Calculations on Ga on Al's site next to interstitial H in wurtzite AlN (P63mc) (charge 0, spin 1/2, about Cs symmetry, nucleus: N with 3 Al at 1.88 to 1.92 Å, 1 Ga at 1.95 Å and 1 H at 2.12 Å, 2.12 Å from the atom with the most spin, mean of 2 alike) with DFT-HSE06 (remark: this charge is never the stable one) yield a ¹⁴N Fermi contact hyperfine constant of 11.6 MHz, a dipolar hyperfine coupling T of ¹⁴N (A∥ = A_iso + 2T) of 3.43 MHz, a CQ(¹⁴N) of 0.91 MHz, a quadrupolar asymmetry parameter ηQ of 0.33, a net spin within the atom's Voronoi cell of 0.060 electrons and a s contribution to the site's PAW-sphere spin magnetisation of 0.005 electrons. With r2SCAN on HSE06 geometries, we obtain for N on B's site next to N on B's site in h-BN (P63/mmc) (at the measured lattice, charge -1, spin 1/2, about C1 symmetry, nucleus: N with 2 B at 1.42 to 1.44 Å and 1 N at 1.46 Å, 4.13 Å from the atom with the most spin) (remark: a lower, rearranged state exists; in a test radical the isotropic part was over 25% off the all-electron value) a ¹⁴N Fermi contact hyperfine constant of 10.6 MHz and a dipolar hyperfine coupling T of ¹⁴N (A∥ = A_iso + 2T) of 0.85 MHz. With DD-PBE0 on HSE06 geometries, we obtain for B on Ga's site next to F on N's site in wurtzite GaN (P63mc) (charge +1, spin 1/2, about C1 symmetry, nucleus: N with 4 Ga at 1.94 to 1.96 Å, 1.96 Å from the atom with the most spin) (remark: this charge is never the stable one) a ¹⁴N Fermi contact hyperfine constant of 23.6 MHz, a dipolar hyperfine coupling T of ¹⁴N (A∥ = A_iso + 2T) of 2.19 MHz, a CQ(¹⁴N) of 0.28 MHz and a net spin within the atom's Voronoi cell of 0.050 electrons.